DFT results

DFT-r2SCAN predicts that a two-dimensional (2D) nanosheet of TiGaCl6 in R3 (1 layer) has a maximum site-projected spin moment of 0.768 μB.
DFT-PBEsol gives the (11-20) surface of FePd in R-3m (8.0 Å film) (remark: doubtful: differences from other cells or methods may come from unequal k-meshes, smearings or other settings) a maximum site-projected spin moment of 3.041 μB.
DFT-PBE predicts that a (010)-oriented TiVO4 surface in Cmmm (6.6 Å film) has a maximum site-projected spin moment of 0.749 μB.
HSE03 predicts that A-Gd2O3 has a maximum site-projected spin moment of 6.844 μB.
DFT-r2SCAN gives a neutral Ba monovacancy in Ba2AlTaO6 in P4/mmm (40-atom cell) a maximum site-projected spin moment of 0.305 μB.
DFT-PBEsol predicts that a (101)-oriented EuCo2As2 surface in I4/mmm (7.4 Å film) has a maximum site-projected spin moment of 6.523 μB.
rev-vdW-DF2 predicts that a sheet of MnPS3 in C2/m (2 layers) (remark: not the ground state) has a maximum site-projected spin moment of 4.270 μB.
DFT-r2SCAN predicts that a (11-20)-oriented NiP2O6 surface in P-31m (6.7 Å film) (remark: not the ground state) has a maximum site-projected spin moment of 1.708 μB.
DFT-r2SCAN gives a neutral Si monovacancy in Ge2SiN4 in I-42d (28-atom cell) (remark: doubtful) a maximum site-projected spin moment of 0.562 μB.
DFT-r2SCAN gives a neutral Ta monovacancy (site 2 of 3) in SrTaNO2 in C2/m (40-atom cell) a maximum site-projected spin moment of 0.889 μB.
DFT-PBE predicts that Bi2LaFeO6 in R3 has a maximum site-projected spin moment of 3.937 μB and an energy of mixing ΔE_mix (reference states: BiFeO3 and BiLaO3, both in space group R3c) of 50.33 meV/atom.
HSEsol gives a (11-20)-oriented Tl2VCS surface in P-6m2 (3.5 Å film) a maximum site-projected spin moment of 1.053 μB.
DFT-r2SCAN gives Na2CuO2 in Immm a maximum site-projected spin moment of 0.566 μB.
DFT-HSE06 predicts that Mn2P2As3Cl3 in P31m has a maximum site-projected spin moment of 4.345 μB.
DFT-r2SCAN predicts that a neutral Cl vacancy (site 2 of 2) in K5Cl4I in C2/m (30-atom cell) has a maximum site-projected spin moment of 0.011 μB.
DFT-PBE predicts that spinel ZnCr2Se4 has a maximum site-projected spin moment of 2.964 μB. In the lab, it shows an ordered moment of 3 μB (for Cr, 4.2 K).
DFT-PBEsol gives MgCoF4 in Cmmm a maximum site-projected spin moment of 2.627 μB.
DFT-HSE06 gives a two-dimensional (2D) nanosheet of CdCl2-type CoCl2 (3 layers) a maximum site-projected spin moment of 2.639 μB.
DFT-r2SCAN predicts that LaSc2RuO6 in R3 has a maximum site-projected spin moment of 0.632 μB.
DFT (LDA) gives Mn4Al11 in P-1 a maximum site-projected spin moment of 0.631 μB.
r2SCAN+rVV10 gives a neutral Ga monovacancy in a sheet of GaS (36-atom cell) a maximum site-projected spin moment of 0.174 μB.
mBJ gives Li6VCl8 Suzuki phase a maximum site-projected spin moment of 2.662 μB.
DFT-PBE predicts that a neutral H vacancy in Y2H6P3F3 in P321 (42-atom cell) (remark: doubtful) has a maximum site-projected spin moment of 0.079 μB.
DFT-HSE06 predicts that the (11-20) surface of Cr2SbTe in P-6m2 (4.0 Å film) has a maximum site-projected spin moment of 3.825 μB.